Simulation summary

formula & symmetry & functional & result \\
\hline
HgCuRbSe$_{2}$ & P2/c & r2SCAN+rVV10 & principal EFG component V$_{zz}$ at the Rb site 2.69 ×10²¹ V/m²; electric field gradient asymmetry η at the rubidium nucleus 0.20; magnitude of the Rb quadrupole coupling constant 8.67 MHz; highest Rb NQR frequency 4.36 MHz; principal EFG component V$_{zz}$ at the Cu site -8.96 ×10²¹ V/m²; electric field gradient asymmetry η at the copper nucleus 0.41 \\
RhCoMnSb & F$\bar{4}$3m & DFT-r2SCAN & plasma frequency 5.02 eV; rms electron group velocity at E$_{F}$ 8.58 ×10⁵ m/s; product of resistivity and mean free path 16.8 ×10⁻¹⁶ Ω m²; degree of transport spin polarisation 100 % \\
Ni$_{14}$MnNb & P4/mmm & DFT-r2SCAN & average QTAIM atomic volume of Nb 12.0 Å3; average QTAIM atomic volume of Mn 10.0 Å3; average QTAIM atomic volume of Ni 11.1 Å3 \\
CrW$_{2}$Nb & F$\bar{4}$3m & DFT-r2SCAN & niobium 4d density of states at the Fermi energy per eV per niobium atom 0.25; tungsten 5d density of states at the Fermi energy per eV per tungsten atom 0.34; chromium 3d density of states at the Fermi energy per eV per chromium atom 0.83 \\
Fe$_{9}$V$_{2}$La & R$\bar{3}$m & DFT-r2SCAN & avg. Bader charge (La) 1.27 e; avg. Bader charge (V) 0.83 e; avg. Bader charge (Fe) -0.33 e \\
ScMgRbF$_{6}$ & Imma & DFT-r2SCAN & enthalpy of formation -3.86 eV per atom \\
Ba$_{4}$PI$_{2}$Br & P2/m & DFT-HSE06 & computed band gap with SOC 0.00 eV \\
ScCuNd$_{2}$S$_{5}$ & Cmc2$_{1}$ & DFT-r2SCAN & enthalpy of formation -2.00 eV per atom \\
Pd$_{6}$ZrSr & P4/mmm & DFT-r2SCAN & N(E$_{F}$) 0.28 per eV per atom \\
YGe2TaO8 & I-4m2 & DFT-r2SCAN & tantalum 5d occupation number per atom 2.3; normalized first moment of the occupied Ta 5d projected density of states about the VBM -3.65 eV; oxygen 2p occupation number per atom 5.0; normalized first moment of the occupied O 2p projected density of states about the VBM -2.18 eV \\
CrRb$_{2}$Br$_{2}$Cl$_{2}$ & Cmce & r2SCAN+U+rVV10 & principal EFG component V$_{zz}$ at the Cl site 10.4 ×10²¹ V/m²; electric field gradient asymmetry η at the chlorine nucleus 0.18; magnitude of the Cl quadrupole coupling constant 20.6 MHz; highest Cl NQR frequency 10.3 MHz \\
GeOF$_{2}$ & Pnna & r2SCAN+rVV10 shifted to the HSE06 gap & refractive index n (λ → ∞) 1.50; high-frequency dielectric constant 2.26; refractive index at 589 nm 1.51; double refraction at long wavelengths 0.020; birefringence at a wavelength of 589 nm 0.021; Abbe number 66 \\